When a surface Ru atom (bonded to 8 Ru; level with the surface's top heavy atom; one of 8 alike) of clean Ru(10-10) is calculated with r2SCAN+rVV10, the minimum Ru–Ru bond length is 2.59 angstrom and the maximum Ru–Ru bond length is 2.70 angstrom.